DFT results

Calculations on the (111) surface of GeSiV₆ (Pm3̄, #200) with DFT (PBEsol) yield a surface formation energy of 2.7 J/m^2. Calculations on Ag3BiSe3 (R3c) with r²SCAN with spin-orbit coupling yield a CBM spin splitting (r2SCAN) of 400 meV and a valley splitting Δv of the valence band edge at the r²SCAN level of 0.000 meV.